Simulation summary

1. P21/c Hf₀.₅Zr₀.₅O₂ with 18.8% of the cations replaced by Fe, charge-balanced by O vacancies at 4.69% site concentration, cell and ions relaxed to zero stress, single Hf₁₃Zr₁₃Fe₆O₆₁ SQS cell: DFT-LDA (remark: not checked against measurements; an electronic state is unsure) energy above the polar orthorhombic phase (Pca2_1) -53.7 meV per formula unit
2. antipolar orthorhombic Pbca Hf₀.₅Zr₀.₅O₂ with cation fractions of 6.25% aluminum and 6.25% tantalum, cell and ions relaxed to zero stress, single Hf₁₄Zr₁₄Al₂Ta₂O₆₄ SQS cell: r2SCAN+rVV10 (remark: not checked against measurements) energy above the polar orthorhombic phase (Pca2_1) 4.0 meV per formula unit
3. antipolar orthorhombic (Pbca) HfO2 with Al on 12.5% of the cation sites and compensating vacancies on 3.12% of the O sites, with the dopants filling adjacent cation planes in turn, normal to the polar phase's a axis, unstrained Hf₂₈Al₄O₆₂ supercell: GGA-PBEsol (remark: not checked against measurements) energy above the polar orthorhombic phase (Pca2_1) 6.2 meV per formula unit
4. antipolar orthorhombic (Pbca) HfO₂ where Y occupies 6.25% of the cation sites and the O sublattice has 1.56% compensating and 3.12% uncompensated vacancies, cell and ions relaxed to zero stress, single Hf₃₀Y₂O₆₁ SQS cell: HSE06 on r2SCAN+rVV10 geometries (remark: not checked against measurements; an electronic state is unsure) energy above the polar orthorhombic phase (Pca2_1) -0.5 meV per formula unit
5. antipolar Pbca HfO₂ co-doped with 12.5% La and 6.25% Ce on the cation sublattice and charge-compensated by 3.12% vacancies on the O sublattice, cell and ions relaxed to zero stress, single Hf₂₆La₄Ce₂O₆₂ SQS cell: GGA-PBEsol (remark: not checked against measurements; the polar phase is strongly distorted) energy above the polar orthorhombic phase (Pca2_1) 8.1 meV per formula unit
6. tetragonal polymorph of HfO₂ (P42/nmc) with silicon replacing 6.25% of the host cations, cell and ions relaxed to zero stress, single Hf₃₀Si₂O₆₄ SQS cell: r²SCAN (remark: the same calculation in r2SCAN+rVV10 missed its lab check; the tetragonal cell is distorted, and is tetragonal only on average) energy above the polar orthorhombic phase (Pca2_1) -11.7 meV per formula unit
7. tetragonal (P42/nmc) Hf0.5Zr0.5O2 with Al on 12.5% of the cation sites, Ge on 6.25% of the cation sites and compensating vacancies on 3.12% of the O sites, stress-free, one quasi-random Hf13Zr13Al4Ge2O62 cell: DFT-LDA (remark: the same calculation in r2SCAN+rVV10 missed its lab check; the polar phase is strongly distorted; the tetragonal cell is distorted, and is tetragonal only on average) energy above the polar orthorhombic phase (Pca2_1) -92.0 meV per formula unit
8. HfO₂ + 12.5 at.% Sn (cation basis), orthorhombic Pbca, antipolar, cell and ions relaxed to zero stress, single Hf₂₈Sn₄O₆₄ SQS cell: DFT-LDA (remark: not checked against measurements) energy above the polar orthorhombic phase (Pca2_1) -16.9 meV per formula unit
9. antipolar orthorhombic (Pbca) HfO2 with Sn on 6.25% of the cation sites, stress-free, one quasi-random Hf30Sn2O64 cell: GGA-PBEsol (remark: not checked against measurements) energy above the polar orthorhombic phase (Pca2_1) -15.4 meV per formula unit
10. antipolar Pbca ZrO₂ co-doped with 6.25% La and 6.25% Ga on the cation sublattice and charge-compensated by 3.12% vacancies on the O sublattice, cell and ions relaxed to zero stress, single Zr₂₈La₂Ga₂O₆₂ SQS cell: r2SCAN+rVV10 (remark: not checked against measurements; the polar phase is strongly distorted) energy above the polar orthorhombic phase (Pca2_1) 0.0 meV per formula unit
11. monoclinic ZrO₂ of space group P21/c doped with Al at a 3.12% cation-site fraction and F at a 1.56% anion-site fraction, cell and ions relaxed to zero stress, single Zr₃₁AlO₆₃F SQS cell: r²SCAN (remark: not checked against measurements) energy above the polar orthorhombic phase (Pca2_1) -47.8 meV per formula unit
12. t-Hf₀.₅Zr₀.₅O₂ (space group P42/nmc) with 6.25% Si on cation sites and 3.12% uncompensated V_O per O site, cell and ions relaxed to zero stress, single Hf₁₅Zr₁₅Si₂O₆₂ SQS cell: DFT-LDA (remark: the same calculation in r2SCAN+rVV10 missed its lab check; the polar phase is strongly distorted; the tetragonal cell is distorted, and is tetragonal only on average) energy above the polar orthorhombic phase (Pca2_1) -9.9 meV per formula unit
13. Si-doped Pbcn HfO₂ (3.12 cat.% Si), cell and ions relaxed to zero stress, single Hf₃₁SiO₆₄ SQS cell: r2SCAN+rVV10 (remark: not checked against measurements) energy above the polar orthorhombic phase (Pca2_1) 44.1 meV per formula unit
14. antipolar orthorhombic (Pbca) HfO2 with Gd on 12.5% of the cation sites and compensating vacancies on 3.12% of the O sites, stress-free, one quasi-random Hf28Gd4O62 cell: r2SCAN+rVV10 (remark: not checked against measurements) energy above the polar orthorhombic phase (Pca2_1) -4.1 meV per formula unit
15. antipolar Pbca Hf₀.₅Zr₀.₅O₂ co-doped with 6.25% Gd and 6.25% Ga on the cation sublattice and charge-compensated by 3.12% vacancies on the O sublattice, cell and ions relaxed to zero stress, single Hf₁₄Zr₁₄Gd₂Ga₂O₆₂ SQS cell: r2SCAN+rVV10 (remark: not checked against measurements) energy above the polar orthorhombic phase (Pca2_1) -0.6 meV per formula unit
16. antipolar Pbca ZrO₂ co-doped with 6.25% Gd and 3.12% Ce on the cation sublattice and charge-compensated by 1.56% vacancies on the O sublattice, cell and ions relaxed to zero stress, single Zr₂₉Gd₂CeO₆₃ SQS cell: r²SCAN (remark: not checked against measurements) energy above the polar orthorhombic phase (Pca2_1) -3.0 meV per formula unit
17. P42/nmc ZrO₂ containing 6.25 cation% Gd, 6.25 cation% Ga and compensating vacancies on 3.12% of O sites, cell and ions relaxed to zero stress, single Zr₂₈Gd₂Ga₂O₆₂ SQS cell: r²SCAN (remark: the same calculation in r2SCAN+rVV10 missed its lab check) energy above the polar orthorhombic phase (Pca2_1) -26.6 meV per formula unit
18. lutetium- and tantalum-codoped Hf₀.₅Zr₀.₅O₂, space group Pbcn (No. 60), cation-site fractions 12.5% Lu and 12.5% Ta, cell and ions relaxed to zero stress, single Hf₁₂Zr₁₂Lu₄Ta₄O₆₄ SQS cell: GGA-PBEsol (remark: not checked against measurements) energy above the polar orthorhombic phase (Pca2_1) 60.2 meV per formula unit
19. antipolar Pbca Hf₀.₅Zr₀.₅O₂ co-doped with 12.5% Gd and 6.25% Ti on the cation sublattice and charge-compensated by 3.12% vacancies on the O sublattice, cell and ions relaxed to zero stress, single Hf₁₃Zr₁₃Gd₄Ti₂O₆₂ SQS cell: HSE06 on r2SCAN+rVV10 geometries (remark: not checked against measurements; the polar phase is strongly distorted) energy above the polar orthorhombic phase (Pca2_1) -2.0 meV per formula unit
20. monoclinic (P21/c) ZrO2 with Y on 6.25% of the cation sites and F on 3.12% of the anion sites, stress-free, one quasi-random Zr30Y2O62F2 cell: r²SCAN (remark: not checked against measurements) energy above the polar orthorhombic phase (Pca2_1) -42.1 meV per formula unit
21. tetragonal (P42/nmc) ZrO2 with Ce on 3.12% of the cation sites, stress-free, one quasi-random Zr31CeO64 cell: r2SCAN+rVV10 (remark: this method missed its lab check) energy above the polar orthorhombic phase (Pca2_1) 21.2 meV per formula unit
22. non-polar orthorhombic (Pbcn) Hf0.5Zr0.5O2 with Te on 12.5% of the cation sites, stress-free, one quasi-random Hf14Zr14Te4O64 cell: HSE06 on r2SCAN+rVV10 geometries (remark: not checked against measurements) energy above the polar orthorhombic phase (Pca2_1) 30.3 meV per formula unit
23. ZrO₂ + 12.5 at.% Ce (cation basis), orthorhombic Pbca, antipolar, cell and ions relaxed to zero stress, single Zr₂₈Ce₄O₆₄ SQS cell: r2SCAN+rVV10 (remark: not checked against measurements) energy above the polar orthorhombic phase (Pca2_1) -4.6 meV per formula unit
24. gallium and tantalum co-doped HfO₂, monoclinic P21/c polymorph, 12.5% and 12.5% of cation sites respectively, cell and ions relaxed to zero stress, single Hf₂₄Ga₄Ta₄O₆₄ SQS cell: r2SCAN+rVV10 (remark: not checked against measurements) energy above the polar orthorhombic phase (Pca2_1) -47.6 meV per formula unit
25. centrosymmetric orthorhombic (Pbcn) Hf₀.₅Zr₀.₅O₂ with Zn dopants on 3.12% of the metal sites and dopant-compensating vacancies on 1.56% of the O sites, cell and ions relaxed to zero stress, single Zr₁₆Hf₁₅ZnO₆₃ SQS cell: r²SCAN (remark: not checked against measurements) energy above the polar orthorhombic phase (Pca2_1) 60.9 meV per formula unit
26. lutetium and tantalum co-doped ZrO₂, monoclinic P21/c polymorph, 3.12% and 3.12% of cation sites respectively, cell and ions relaxed to zero stress, single Zr₃₀LuTaO₆₄ SQS cell: r²SCAN (remark: not checked against measurements) energy above the polar orthorhombic phase (Pca2_1) -48.9 meV per formula unit
27. ZrO₂:La,F (antipolar Pbca, La = 3.12% of cations, F = 1.56% of anions), cell and ions relaxed to zero stress, single Zr₃₁LaO₆₃F SQS cell: r²SCAN (remark: not checked against measurements) energy above the polar orthorhombic phase (Pca2_1) -9.1 meV per formula unit
28. Hf₀.₅Zr₀.₅O₂:Y,Sc (P21/c monoclinic), Y on 6.25% and Sc on 6.25% of cation sites, compensating vacancies on 3.12% of O sites, cell and ions relaxed to zero stress, single Hf₁₄Zr₁₄Y₂Sc₂O₆₂ SQS cell: r2SCAN+rVV10 (remark: not checked against measurements; the polar phase is strongly distorted) energy above the polar orthorhombic phase (Pca2_1) -17.8 meV per formula unit
29. antipolar orthorhombic (Pbca) ZrO2 with Al on 6.25% of the cation sites, Y on 6.25% of the cation sites and compensating vacancies on 3.12% of the O sites, stress-free, one quasi-random Zr28Al2Y2O62 cell: DFT-LDA (remark: not checked against measurements; a more distorted form of the stress-free polar phase is lower) energy above the polar orthorhombic phase (Pca2_1) -22.9 meV per formula unit
30. tetragonal (P42/nmc) ZrO2 with Nd on 6.25% of the cation sites and compensating vacancies on 1.56% of the O sites, stress-free, one quasi-random Zr30Nd2O63 cell: r2SCAN+rVV10 (remark: this method missed its lab check) energy above the polar orthorhombic phase (Pca2_1) -0.5 meV per formula unit
31. Pb-doped, O-deficient tetragonal Hf₀.₅Zr₀.₅O₂ (P42/nmc) with Pb on 6.25% of cation sites and compensating vacancies on 3.12% of O sites, cell and ions relaxed to zero stress, single Hf₁₅Zr₁₅Pb₂O₆₂ SQS cell: r2SCAN+rVV10 (remark: this method missed its lab check; the tetragonal cell is distorted, and is tetragonal only on average) energy above the polar orthorhombic phase (Pca2_1) 11.7 meV per formula unit
32. P21/c Hf₀.₅Zr₀.₅O₂ with 6.25% of the cations replaced by Cd, charge-balanced by O vacancies at 3.12% site concentration, cell and ions relaxed to zero stress, single Hf₁₅Zr₁₅Cd₂O₆₂ SQS cell: GGA-PBEsol (remark: not checked against measurements) energy above the polar orthorhombic phase (Pca2_1) -49.6 meV per formula unit